a-Al2O3 (7.2 OH/nm²), reaction O-H* + MoO2Cl2 → O-MoO2Cl* + HCl at a full inhibitor layer of octylphosphonic acid (bound by OctPO3H2 → OctPO3H2*; 4.5 per nm²), less one molecule per cell,, surface cell area 1.11 nm² | ωB97M-V//r²SCAN+rVV10 (remark: not checked against measurements; one patch of a glass that a learned potential made; the reference layer relaxed to a lower form; the slab has a lower form) | reaction energy (from the separated reactants to the separated products) 0.20 eV
bare Cu(111), reaction C8H17S* + H2O → OctSH + OH* at a full inhibitor layer of 1-octanethiol (bound by OctSH → C8H17S* + ½ H2; 6.1 per nm²), 1.48 nm² cell, gas at 10 Pa | transition-state theory on r²SCAN+rVV10 (remark: this method missed its lab check on layers' densities and losses; a higher saddle may lie on the way; a lower path may exist) | log10 of the reverse rate constant in s⁻¹ (250 °C) 10.2 | log10 of the reaction probability per collision (250 °C) -18.2
amorphous HfO2 with 6.7 OH per nm², tetrakis(dimethylamido)hafnium adsorbed on a full inhibitor layer of p-toluidine (bound by toluidine + OH* → C7H8N* + H2O; 4.2 per nm²), 1.19 nm² cell, gas at 10 Pa | transition-state theory on r²SCAN+rVV10 (remark: not checked against measurements; one patch of a glass that a learned potential made; with estimated vibrations) | log10 of the equilibrium fractional coverage by the intact molecule, ignoring reactions (250 °C) -9.6
bare tungsten(110), reaction MoO2Cl2 → MoOCl2* + O* at a full inhibitor layer of aniline (bound by aniline → C6H6N* + ½ H2; 2.7 per nm²), surface cell area 1.48 nm² | rev-vdW-DF2//r²SCAN+rVV10 (remark: not checked against measurements; other bonds change too) | reaction energy (from the separated reactants to the adsorbed products) -2.66 eV
bare ruthenium(10-10), reaction [C6H6N]* + MoCl5 → Cl* + [C6H6N]MoCl4* at a full inhibitor layer of aniline (bound by aniline → C6H6N* + ½ H2; 3.3 per nm²), 10 Pa gas pressure, 0.92 nm² cell | transition-state theory on r²SCAN+rVV10 (remark: not checked against measurements; each molecule is taken to wait as the bound ion; its electronic state is in doubt; r2SCAN+rVV10's magnetism here may be an artefact; the adsorbed precursor is ionized, so this holds only at about one per cell; with estimated vibrations) | Arrhenius activation energy of the reaction from the adsorbed state (400 °C) 0.67 eV | log10 of the prefactor of the reaction from the adsorbed state in s⁻¹ (400 °C) 10.9 | log10 of the rate constant of the reaction from the adsorbed state in s⁻¹ (400 °C) 5.9 | log10 of the forward rate per site in s⁻¹, ignoring the reverse reaction (400 °C) 4.1
TiN (100), bare, reaction [C2H5S]* + MoCl5 → Cl* + [C2H5S]MoCl4* at a full inhibitor layer of diethyl disulfide (bound by Et2S2 → 2 C2H5S*; 2.8 per nm²), less one molecule per cell,, 10 Pa gas pressure, 1.78 nm² cell | transition-state theory on optB88-vdW//r²SCAN+rVV10 (remark: not checked against measurements; from a constrained structure, not a true saddle; in the adsorbed product the ligand only bridges to the surface; the adsorbed precursor is ionized, so this holds only at about one per cell; with estimated vibrations) | log10 of the net rate per site in s⁻¹, ignoring competing reactions (250 °C) 4.1 | log10 of the net rate per site in s⁻¹, ignoring competing reactions (400 °C) 4.1 | log10 of the net rate per site in s⁻¹, ignoring competing reactions (550 °C) 4.0
amorphous SiO2 with 4.1 OH per nm², reaction O-[C3H9Si]* + Y(MeCp)3 → O-Y(MeCp)2* + [C3H9Si]MeCp (Y(MeCp)3 = tris(methylcyclopentadienyl)yttrium) at a full inhibitor layer of (dimethylamino)trimethylsilane (bound by SiMe3(NMe2) + H* → SiC3H9* + C2H7N; 2.8 per nm²), 1.45 nm² cell, gas at 10 Pa | transition-state theory on rev-vdW-DF2//r²SCAN+rVV10 (remark: not checked against measurements; a higher saddle may lie on the way; one patch of a glass that a learned potential made; the slab has a lower form; with estimated vibrations) | log10 of the rate constant of the reaction from the adsorbed state in s⁻¹ (250 °C) -23.8